Computed values

compound, system, functional, remark, result
the reaction HCHO* → HCO* + H* on Mo(110) precovered with 12.5 CO per nm², 1.12 nm² cell, r2SCAN+rVV10//rev-vdW-DF2, "the same calculation in rev-vdW-DF2 missed its lab check on clean surfaces' barriers; the barrier may be too high, as the path starts above the reactants' lowest state", "activation energy (E_a) relative to the adsorbed reactant state 0.58 eV; reverse activation barrier from the separately adsorbed products 1.16 eV; transition-state energy relative to that on the clean surface, both referenced to the gas phase 1.32 eV"
"bare cubic TaN(100), distorted", "C atom (bonded to 3 H and C; one of 4 alike) of intact adsorbed Si(OEt)4, coverage 0.65 per nm²", r2SCAN ΔSCF on r2SCAN+rVV10 geometries, "its lab check passed, but had no case like this; the thin slab distorts; the surface is metastable, as it has a lower form; the slab is probably too thin, so it may be 0.4 eV off; the hole is probably overscreened in this small cell", "E_B(C 1s) (E_F = 0, calibrated to one experimental line) 286.04 eV"
luzonite-type AlGa₃As₄, "Au substitutional on Al (Au_{Al}), an ordered alloy", r2SCAN with HSE06 band edges, a lower state may be missing, highest thermodynamically stable charge state 0.00 e
"hydroxylated monoclinic ZrO2(-111), with 4.5 bridging OH per nm²", "reaction O-H* + SiH(NMe2)3 → O-SiH(NMe2)2* + HNMe2 (first ligand exchange), 1.33 nm² cell", rev-vdW-DF2//r2SCAN+rVV10, "r2SCAN+rVV10 missed its lab check on barriers; the path ends above the lowest product, and the step's own rise may be far lower", overall kinetic barrier for reaction and desorption (largest cumulative climb between any state and a later one) 0.57 eV